| crystal | symmetry | theory | calculated smallest direct gap [eV] |
|---|---|---|---|
| Li2CdGeSe3Te | Cm | HSE06 | 1.971 |